At the r2SCAN+SOC level, NbO (Pm-3m) shows a near-Fermi-level density of states (DOS, window half-width ≈ 0.4 eV) of 0.365 states/eV per atom.

According to MACE-MPA-0+D3(BJ) (machine-learned potential), Ga3AlBAs5 (Imm2) has a V/N of 20.9 Å3/atom.

According to hybrid DFT (HSE06), InGa4AsSb4 (R3m) (remark: doubtful: it includes the strain energy of another functional's geometry) has a formation energy from the elements of -0.24 eV per atom.

According to MS-PBEl, Ta3Cd2 (I4/mmm) has a near-Fermi-level density of states (DOS, window half-width ≈ 0.4 eV) of 0.544 states/eV per atom.

At the hybrid DFT (HSE06) level, BaSr3O8 (Fmmm) shows a ρ of 4.575 g cm⁻³, a mean nearest-neighbour (NN) spacing of 1.849 angstrom, a lattice parameter a of 8.542 angstrom, a unit cell dimension b of 8.974 angstrom, a lattice constant c of 10.00 angstrom and an average distance from Sr to its 8 nearest neighbors of 2.586 angstrom.

According to DFT (r2SCAN), WMo (Amm2) has a lattice parameter a of 4.473 angstrom, a unit cell dimension b of 4.461 angstrom and a lattice constant c of 9.483 angstrom.

According to DFT (r2SCAN), the (100) surface plane of LaNi9In2 (P4/mbm) (4.1 Å thick film) has a net magnetic moment μ of 0.37 μB per atom.

According to hybrid DFT (HSE06), CaNi8 (I4/mmm) has a largest local magnetic moment (spin contribution) of 0.811 μ_B.

At the DFT-PBEsol level, a neutral Ni vacancy (VNi) (next to 6 Sn and 3 Y) in YNiSn (P31m) (periodic cell with 27 atoms) shows a near-Fermi-level density of states (DOS, window half-width ≈ 0.4 eV) of 0.512 states/eV per atom.

At the DFT-PBEsol level, Ti2SiWC4 (Cm) shows a V/N of 12.2 Å3/atom.

According to r2SCAN+D3(BJ), neutral Xe in an interstitial position (Xe_i) in Mg2Al2Se3Te2 (P-3m1) (63-atom simulation cell, with respect to the elemental phases) has a formation enthalpy of 3.53 eV.

At the DFT (r2SCAN) level, the (100) surface plane of ZrNi5B2 (Immm) (6.7 Å thick film) shows an electron work function of 4.44 eV.

At the SevenNet-0 (machine-learned potential) level, rhombohedral Mn5Al8 shows a formation energy from the elements of -0.22 eV per atom. When it is measured, the formation enthalpy is -40.8 kcal/mol (298 K).

According to hybrid DFT (HSE06), BaCoSi (P4/nmm) has a near-Fermi-level density of states (DOS, window half-width ≈ 0.2 eV) of 0.412 states/eV per atom, a spin polarization ratio near the Fermi energy of -42.88 % and a largest local magnetic moment (spin contribution) of 0.040 μ_B.

At the DFT (r2SCAN) level, a neutral Mo-on-Cu antisite in Mo5CuAl2 (P-4m2) (32-atom cell) shows a mean outward relaxation of the nearest neighbours around the defect of 0.004 angstrom and a maximum atomic displacement in the host lattice of 0.064 angstrom.

At the hybrid DFT (HSE06) level, Hf3C2 (C2/m) shows a theoretical E_gap of 0.00 eV.

At the hybrid DFT (HSE06) level, As incorporated on the C sublattice (AsC) (site 2 of 3) in GeSi5C5Sn (P3) (1 in every 30 substituted) (remark: doubtful: it includes the strain energy of another functional's geometry) shows a substitution energy E_sub of 2.81 eV.

At the hybrid DFT (HSE06) level, the (001) surface plane of Mg2Zr2Zn (I4/mmm) (10.3 Å thick film) (remark: doubtful: it includes the strain energy of another functional's geometry) shows a surface energy σ of 0.67 J/m2.

At the hybrid DFT (HSE06) level, the (100) surface of TiTa (Cmmm) (9.3 Å film) shows a near-Fermi-level density of states (DOS, window half-width ≈ 0.2 eV) of 1.183 states/eV per atom.

At the DFT-PBEsol level, Ga7N4P3 (R3m) shows a G_VRH of 63.49 GPa, a modulus of elasticity (Hill average) of 161.7 GPa, a C11 of 202.5 GPa, a C12 of 72.59 GPa and a C13 of 65.10 GPa.

According to DFT (r2SCAN), the (110) surface plane of CaY2Au2CuIn3 (Amm2) (5.4 Å thick film) has a theoretical E_gap of 0.00 eV.

According to vdW-DF-cx, the (001) surface plane of Sc2As (P4/nmm) (14.8 Å thick film) (remark: doubtful: it includes the strain energy of another functional's geometry) has a surface energy σ of 1.27 J/m2.

At the N12-SX level, a (11-20)-cut slab of KZnP (thickness ≈ 8 Å, Cs substituted for the outermost K) shows a theoretical E_g (direct) of 1.950 eV.

At the DFT-PBEsol level, NbO2 (Cmcm) (remark: doubtful: two programs disagree under PBEsol) shows a formation energy from the elements of -2.45 eV per atom. Experiment gives NbO2 (I41/a) a formation enthalpy of -790 kJ/mol.

According to DFT-PBEsol, MnFe5PtNi (Amm2) has a V/N of 11.9 Å3/atom.

According to DFT-PBEsol, a neutral Ge vacancy (VGe) (next to 2 Ge, 2 Si, 7 Ti and 1 W) in WTi7Si5Ge3 (Pm) (32-atom simulation cell, with respect to the elemental phases) has a formation enthalpy of 2.00 eV.

According to hybrid DFT (HSE06), the (11-20) surface plane of Mn2Co2SiGe (P-6m2) (4.0 Å thick film) has a near-Fermi-level density of states (DOS, window half-width ≈ 0.2 eV) of 0.321 states/eV per atom, a spin polarization ratio near the Fermi energy of -6.13 % and a largest local magnetic moment (spin contribution) of 3.803 μ_B.

At the r2SCAN+SOC level, the (100) surface plane of WAlO4 (Cmmm) (12.7 Å thick film) shows a theoretical E_gap of 0.00 eV.

According to DFT (r2SCAN), a neutral Cd vacancy (VCd) (site 2 of 2) in MgCd3Te4 (I-42m) (periodic cell with 32 atoms) has a mean outward relaxation of the nearest neighbours around the defect of -0.162 angstrom and a maximum atomic displacement in the host lattice of 0.164 angstrom.

At the SOGGA level, Zr3Nb2MoN6 (P-6m2) (remark: doubtful: it includes the strain energy of another functional's geometry) shows a formation energy from the elements of -1.44 eV per atom.

According to DFT (r2SCAN), the (100) surface plane of CaAuAl (P4/nmm) (15.0 Å thick film) has a surface energy σ of 1.01 J/m2.

According to r2SCAN+D3(BJ), a neutral S vacancy (site 4 of 4) in HfZrNb2S8 (C2/m) (24-atom cell) has a mean outward relaxation of the nearest neighbours around the defect of 0.009 angstrom and a maximum atomic displacement in the host lattice of 0.086 angstrom.